elementary step H2O* → OH* + H* on CO-covered Mo(321) with 9.0 preadsorbed CO per nm², 1.11 nm² surface supercell by harmonic transition-state theory on RPBE//rev-vdW-DF2 (remark: the layer has a lower arrangement that the search missed; the layer rearranges into a higher form than its reference, and a lower one may exist; the search may have missed a lower arrangement of the layer; any barrier to entering the layer is left out) => log10(reaction probability per collision from the gas) at 300 °C, site blocking by the layer ignored -7.0
reaction Ir(C2H4)2(Cp)* → Ir(C2H4)2* + (Cp)* on Ir(111) precovered with 1.9 (Cp) per nm², 1.61 nm² surface supercell by harmonic transition-state theory on rev-vdW-DF2 (remark: this method missed its lab check on clean surfaces' barriers; the layer has a lower arrangement that the search missed; the path may rise further; any barrier to entering the layer is left out; only an estimate, as no saddle converged; may be too fast, as any rise to the separated fragments isn't counted) => log10(reaction probability per collision from the gas) at 300 °C, site blocking by the layer ignored -5.0
the reaction HCOOH* → COOH* + H* on Ru(10-15) precovered with 1.2 dmpd per nm², 1.69 nm² cell, dmpd: 2,4-dimethylpentadienyl by harmonic transition-state theory on RPBE//rev-vdW-DF2 (remark: any barrier to entering the layer is left out) => log10(reaction probability per collision from the gas) at 300 °C, site blocking by the layer ignored -1.9
the reaction NH3* → NH2* + H* on Rh(211) precovered with 1.7 (Cp) per nm², 1.78 nm² cell by harmonic transition-state theory on RPBE//rev-vdW-DF2 (remark: the search may have missed a lower arrangement of the layer; any barrier to entering the layer is left out) => log10(reaction probability per collision from the gas) at 300 °C, site blocking by the layer ignored -6.1